Simulation summary

| Crystal | Space group | System | Theory | Remark | Result |
|---|---|---|---|---|---|
| (101) surface of α-cristobalite SiO2 with 4.9 Q³ silanols/nm² | - | band of the Hf-O stretch of OH bonded to Hf (mixed with the bend of OH bonded to Hf and Si; the 2nd highest in wavenumber of 3 such; one mode per cell) at the reacting site after the step O-Hf(C5H5)(OH)2* + H2O → O-Hf(OH)3* + CpH (earlier: HfCp(NMe2)3 binds at O-H and loses NMe2 as HNMe2, then H2O replaces the grafted group's NMe2 with OH, releasing HNMe2 (twice)), lateral cell size 1.6 nm² | PBEsol | not checked against measurements; the product may have lower forms; less sure, as it couples to atoms that were held | out-of-plane IR intensity per cell 10 km/mol |
| O vacancy with Mg in place of Hf beside it near the interface of monoclinic HfO2(001) on amorphous SiO2 | - | distance to interface 1 = 0.2 Å, in m-HfO2 | TASK | one site in one model; the defect moves or rebonds away from this site; a nearby site is lower; a lower state of another sort isn't counted; involves a charge at which the stack's own anions bond to each other; the same calculation in HSE06 missed its lab check | defect level (+2/0) measured from the valence band edge of monoclinic HfO2 1.53 eV |
| epitaxial Al0.25Ga0.75N on GaN(0001) with no misfit strain relaxation | - | interstitial H (charge +1; 2.3 Å into the Al0.25Ga0.75N from the interface at the N face (000-1) of GaN; nearest its centre are H at 0.0 Å, N at 1.0 Å and Ga at 1.9 Å) in a stack | PBEsol on HSE06 geometries | atoms' shifts narrowly missed their lab check; one small model of the interface; the alloy is an ordered stand-in | defect-induced initial-state N 1s binding-energy shift averaged over 2 atoms 3.2 Å from the defect center 0.31 eV; defect-induced initial-state N 1s binding-energy shift averaged over 2 atoms 3.3 Å from the defect center 0.32 eV; defect-induced initial-state Ga 2p binding-energy shift averaged over 2 atoms 3.3 Å from the defect center 0.34 eV; defect-induced initial-state N 1s binding-energy shift averaged over 2 atoms 3.4 Å from the defect center 0.33 eV |
| the gas-phase protolysis Ni(CH2CHCH2)Cp + CH3C(O)OH → Ni(CH2CHCH2)(CH3C(O)O) + CpH | - | - | ωB97X-D3(BJ) | - | entropy change of the reaction at 298 K and 1 bar 0.2 J/(mol K); change in zero-point energy on reaction -2.8 kJ mol⁻¹ |
| surface step Mo(acac)3* → Mo(CH3C(O)CC(CH3)O)(acac)2* + H* on a slab of Mo(110) carrying 4.6 preadsorbed CH3 per nm² | - | 1.75 nm² cell, acac: acetylacetonate | RPBE//rev-vdW-DF2 | any barrier to entering the layer is left out | transition-state energy referenced to the vapor-phase reactant 2.74 eV |
| gas-phase protolysis TiHCpCl2 + H2 → TiH2CpCl + HCl | - | - | CCSD(T)//ωB97X-D3(BJ) | the same calculation in ωB97M-V missed its lab check on activation energies; the saddle lies below the separated products; its basis overbinds saddles with such heavy atoms, so the barrier is probably too low | Δ‡H at 298 K (singlet PES, referenced to separated reactants) 171.4 kJ mol⁻¹ |
| N in place of O with additional F near the interface of amorphous SiO2 atop amorphous InGaZnO4 in model 2 | - | 1.5 Å into the a-InGaZnO4 from interface 1 | HSE06 | one site in one model; includes a wider rearrangement of the stack; an unsure charge correction; its depth differs with its charge; not checked against measurements | EB, positive when bound, relative to interstitial F 7.0 Å deep in amorphous InGaZnO4, EF = E_VBM of amorphous InGaZnO4 0.66 eV; F binding energy relative to interstitial F 7.0 Å into a-InGaZnO4, positive if bound, EF at midgap of a-InGaZnO4 0.66 eV |
| transition state for F penetration into the Si-terminated ZrSi2(021) surface | - | axes c < a < b, the most weakly bound atom of an adsorbed layer of 4.9 F atoms/nm² (3 per cell), with the others left on the surface, between its most stable site on the surface and that up to 2.58 Å deep | rev-vdW-DF2 | the saddle leads to a state with another adatom moved | largest F-induced displacement of a host atom (all F atoms in the cell combined) 0.84 angstrom; substrate deformation energy per supercell caused by all its F atoms 1.89 eV |
| niobium disilicide | No. 180 | Co_i diffusion | PBEsol on r2SCAN geometries | - | magnetic moment of Co at the transition state 0 μB |
| Mn substituting for Sc at the coincidence interface of Al3Sc(111) with Ti-terminated TiN(111) | - | one solute atom per 0.87 nm², matched at 1:4 surface cells, rotated by 0°, TiN strained by -3.4% and -3.4% | RPBE | not checked against measurements; an idealized interface, with no sites tried inside the TiN | segregation energy at the most stable site, relative to a substitutional site in bulk Al3Sc (negative = favorable segregation) -0.76 eV |
| uncoated AlN(10-10) substrate | - | ordered monolayer of the thiol C11H22S (R-SH → RS* + H*, R = undec-10-enyl, H* on a surface anion), 4.32 molecules/nm², 2 per cell | optB88-vdW on rev-vdW-DF2 geometries | this kind of calculation missed its lab check; such changes were mostly too negative | work function shift ΔΦ on coating (vacuum-level step, excluding band bending) -0.12 eV |
| P21/c monoclinic phase of Hf0.5Zr0.5O2 with Al dopants on 9.38% of cation sites and V co-dopants on 9.38% | - | 0 GPa, Hf13Zr13Al3V3O64 quasirandom supercell, single configuration | r2SCAN+rVV10 | - | Q_Bader(Al), mean 2.59 e; Q_Bader(Hf), mean 2.72 e; Q_Bader(Zr), mean 2.68 e; Q_Bader(V), mean 2.36 e; Q_Bader(O), mean -1.33 e |
| intermetallic Mo3Al | No. 223 | bound B–vacancy pair, with the vacancy on the Al site,, B coordinated by 12 Mo, vacancy formation energy included, referenced to α-rhombohedral B and elemental Al | PBEsol on rescaled r2SCAN geometries | not checked against measurements | energy of solution ΔE_sol (ZPE not included) 1.68 eV |
| NiSi(010) slab with one Ge atom substituted at the Ni site 1.6 Å below its Ni/Si-terminated surface | - | b < a < c setting, Ge relaxes off-site | rev-vdW-DF2 | metastable, as a structure with a displaced host atom lies lower | height of the germanium atom over the uppermost atoms of the pristine surface -0.80 angstrom; displacement Δr of Ge from its nominal lattice site 0.87 angstrom; minimum Ge–Si interatomic distance 2.41 angstrom; minimum Ge–Ni interatomic distance 2.44 angstrom; Bader charge of the germanium atom -0.11 e; greatest distance moved by a host atom 0.99 angstrom |
| aqueous [Cr(C2H3O2)2(H2O)4]⁺ | - | octahedral, quartet, ligand bound by 2 carboxyl O; ligand, in any protonation state: acetate | ωB97M-V/SMD//B3LYP-D4 with no outer waters | - | Wiberg bond order of the Cr–O(carboxyl) bond 0.43; WBI_min(Cr–OH2) 0.31; maximum chromium–water bond order (Wiberg) 0.38 |
| SiH2Cl2* → SiH2Cl* + Cl* on Si-terminated C54-TiSi2(111) with preadsorbed C6H6 at 1.7 nm⁻² | - | simulation cell of 1.82 nm² in the surface plane | r2SCAN+rVV10//rev-vdW-DF2 | not checked against measurements; it may split as it lands | energy of reaction with all species adsorbed separately -0.31 eV |
| [Fe(C6H6O7)(H2O)3] dissolved in water | - | octahedral, quintet, ligand bound by 1 alcohol OH and 2 carboxyl O, protonated at carboxyl O and coordinated alcohol O; ligand, in any protonation state: citrate | ωB97M-V/SMD//B3LYP-D4 with no outer waters | - | IAO charge on Fe 1.42 e; IAO group charge of cit -1.68 e; average net charge per water ligand from IAO population analysis 0.09 e; max q_IAO(H) 0.435 e; spin population on Fe 3.78 |
| β-gallium(III) oxide | No. 12 | substitutional Se on the O site (SeO), charge +3, spin 1/2, on the O site with 3 Ga at a mean 1.91 Å, about C1 symmetry, nucleus: O with 3 Ga at 1.87 to 2.00 Å, 2.57 Å from the atom with the most spin | r2SCAN on HSE06 geometries | this charge is never the stable one | ¹⁷O quadrupolar coupling constant CQ 3.34 MHz; ∫(ρ↑ − ρ↓) dV over the atom's Voronoi cell 0.155 electrons |
| hydroxylated w-ZnO(0001) with a bridging OH coverage of 5.6 nm⁻² | - | S atom (bonded to H and C, and to Zn of the surface; donating an H bond to O) of intact adsorbed EtSH, 0.92 nm⁻² coverage | PBEsol ΔSCF on r2SCAN+rVV10 geometries | its lab check passed, but had no case like this; the slab has an unscreened polarization field; the slab's own field lowers the top's lines by roughly 0.2 eV against the substrate's; at best metastable, as a reacted form is lower; a bond of the surface opens | S 2p3/2 binding energy (referenced to the vacuum level of the adsorbate-free surface, calibrated to one measured line) 167.27 eV |
| amorphous Ga-Zn-O with Ga:Zn = 1:5 | - | O atom (neighbours Zn at 1.95 Å (which has 3 O), Zn at 1.97 Å (4 O), Zn at 2.02 Å (4 O), Zn at 2.02 Å (4 O); 2.99 Å from the defect) at an O vacancy (charge 0; the missing O was bonded to 2 Ga and 1 Zn; nearest metals Ga at 1.5 Å, Ga at 1.5 Å, Zn at 2.1 Å, Zn at 3.0 Å and Zn at 3.4 Å) | LAK on r2SCAN geometries | such values missed their lab check; a learned potential made the glass | C_Q(¹⁷O) 2.63 MHz; electric field gradient asymmetry parameter 0.59 |
| tetragonal (P42/nmc) HfO2 with Tb on 18.8% of the cation sites and compensating vacancies on 4.69% of the O sites | - | stress-free, one quasi-random Hf26Tb6O61 cell | LDA | not checked against measurements; the tetragonal cell is distorted, and is tetragonal only on average; nearer to cubic than to tetragonal | ε∞ (mean) 5.03 |
| amorphous Ga-Zn-O with Ga:Zn = 5:1 | - | O atom (bonded to 2 Ga; 3.20 Å from the defect) at an O vacancy with one H 2.9 Å away (charge -1; as H on metal; the missing O was bonded to 3 Ga; the metals nearest to the vacant site are Ga at 1.5 Å, Ga at 1.6 Å, Ga at 2.1 Å, Ga at 3.1 Å and Ga at 3.5 Å) | HSE06 on r2SCAN geometries | such values missed their lab check; a learned potential made the glass; metals trap two of the electrons | C_Q(¹⁷O) 5.29 MHz |
| TS3 for Y–O cleavage by H3PO4 in the Y2O3 cluster model Y(OH)2(H2O)-OY(OH)2(H2O) in aqueous solution | - | 3 further explicit waters, etchant at 1 mol/L, a path on which the metal first binds the new group; at this point: Y-O breaks | B3LYP-D4/C-PCM | - | Y–O distance to the leaving group 2.970 angstrom; imaginary frequency magnitude 46 cm-1 |
| clean cubic TaN(100) in a distorted geometry | - | surface Ta atom (bonded to 5 N, and to N of the adsorbate; 0.6 Å below the adsorbate-free surface's top heavy atom) beside intact adsorbed HNMe2, 0.65 nm⁻² coverage | PBEsol ΔSCF on r2SCAN+rVV10 geometries | its lab check passed, but had no case like this; the thin slab distorts; the surface is metastable, as it has a lower form; the slab is probably too thin, so it may be 0.4 eV off; its calibration, in a metal, may not carry over | Ta 4f7/2 BE (vs. EF, one-point calibration to experiment) 23.74 eV |